a-Al₂O₃ between platinum (111) contacts, Al atom (bonded to 6 O at 1.86 to 2.12 Å; 3.4 Å into the amorphous Al2O3 from the electrode's outer plane) in a stack
functional: LAK ΔSCF on r2SCAN geometries
remark: atoms' shifts narrowly missed their lab check; one small model of the interface; the shift's zero is unsure by a few tenths of an eV; the frozen core made Al's shifts 12% off in test molecules
core-level Al 2p binding-energy shift (relative to the mean line 3 to 5.5 Å from the metal in the amorphous Al2O3): 0.36 eV

reactant complex of the gas-phase ligand exchange Al(CH3CH(CH3)O)(CH3)2 + SiH3N(CH3)2 → Al(N(CH3)2)(CH3)2 + SiH3OCH(CH3)2, singlet
functional: ωB97X-D3(BJ)
Si-O distance (bond that the reaction forms): 2.00 Å
Si-O Mayer bond order (bond that the reaction forms): 0.46

β-silicon nitride, C incorporated on the N sublattice complexed with Al incorporated on the Si sublattice (CN–AlSi), charge +1, spin 1/2, on the N site with 3 Si at a mean 1.73 Å, about C1 symmetry, nucleus: Si with 4 N at 1.70 to 1.90 Å, 2.72 Å from the atom with the most spin
functional: r2SCAN on HSE06 geometries
net spin on the atom (in its Voronoi cell): 0.009 electrons

InGaZnO₄ (amorphous, quench rate = 3 K/ps), In atom (bonded to 6 O at 2.11 to 2.51 Å), defect-free, quenched sample 5
functional: DFT-r2SCAN
remark: such values missed their lab check, which had only other elements; a learned potential made the glass
quadrupole coupling C_Q of ¹¹⁵In: 265 MHz
field-gradient asymmetry η: 0.74

two-layer MoSe₂/MoSSe heterostack (bottom to top: MoSe₂, then S-Mo-Se, on sites AbA BaB), sites lettered from the bottom, anions in capitals, strained to a common lattice
functional: HSE06 on r2SCAN+rVV10 geometries
remark: not checked against measurements
valence band maximum relative to the vacuum above (at K): -4.971 eV
share of the valence band maximum on layer 1 from the bottom: 100 %
share of the valence band maximum on layer 2 from the bottom: 0.00 %
conduction band minimum relative to the vacuum above (at K): -3.808 eV
share of the conduction band minimum on layer 1 from the bottom: 0.00 %
share of the conduction band minimum on layer 2 from the bottom: 100 %

F on O's site in amorphous In-Zn oxide (In:Zn = 5:1), at an O site originally bonded to In at 2.08 Å, In at 2.13 Å, In at 2.17 Å, In at 2.27 Å, Fermi level at the conduction band minimum, against ½F2 and ½O2
functional: HSE06 (relaxed in HSE06)
remark: a learned potential made the glass; not checked against measurements; one site in one model; includes a lasting rearrangement of the glass
formation energy (charge +1): -1.47 eV

Σ5 (210)[001] symmetric tilt GB in CsCl-type NiAl with Ni on Al sites, 5.45 solute atoms per nm²
functional: DFT-r2SCAN
shortest Ni-Ni distance: 2.54 Å
shortest Ni-Al distance: 2.60 Å
Bader charge of the Ni solute: -0.46 e
expansion normal to the boundary, relative to the clean one: -0.16 Å

SiMe4 adsorbed on Si(111), with one H on each top Si atom, coverage 0.87 per nm², intact
functional: RPBE-D3//r2SCAN+rVV10
remark: not checked against measurements
adsorption energy (negative if bound): -0.29 eV

slab of Si₀.₅Ge₀.₅(100)-(2×1) with each dimer atom's dangling bond saturated by one H and a further 6.5 O atoms adsorbed per nm², reaction O(g) → O(surface), 1.23 nm² cell
functional: RPBE//r2SCAN+rVV10
remark: r2SCAN+rVV10 missed its lab check on metals; a rebuilt layer, which a real surface needn't reach; one random arrangement of the alloy
mean reaction energy (from zero up to this coverage): -6.07 eV

amorphous SiO2 with 4.1 OH per nm², reaction O-H* + Ru(EtCp)2 → O-Ru(EtCp)* + EtCpH (Ru(EtCp)2 = bis(ethylcyclopentadienyl)ruthenium) at a full inhibitor layer of pivalic acid (bound by tBuCOOH + OH* → C5H9O2* + H2O; 2.8 per nm²), less one molecule per cell,, 1.45 nm² cell
functional: r2SCAN+rVV10
remark: an unconfirmed saddle; one patch of a glass that a learned potential made; the slab has a lower form
reacting H-C distance at the transition state: 1.43 Å
reacting Ru-O distance at the transition state: 2.17 Å
reacting O-H distance at the transition state: 1.17 Å
reacting Ru-C distance at the transition state (shortest of 5): 2.17 Å
reacting Ru-C distance at the transition state (longest of 5): 3.00 Å

second transition state in the aqueous cleavage of the Y-O bond of Y(OH)2(H2O)-OSi(OH)3 (a cluster model of a silicate of Y) by HF with H3O⁺, 3 further explicit waters, etchant at 1 mol/L, its parts already together, a path on which the metal first binds the new group; at this point: 2 H transfers
functional: B3LYP-D4/C-PCM
Y-O distance (bond to the leaving group): 2.369 Å
magnitude of the imaginary frequency: 1007 cm-1

one Tl interstitial in carbon-doped oxide (SiCOH) with one in four bridges being CH₂, charge +1, mean over cells' lowest sites
functional: DFT-r2SCAN
remark: this method missed its lab check; the glass is a bond-switching model
distance from Tl to its nearest atom: 2.69 Å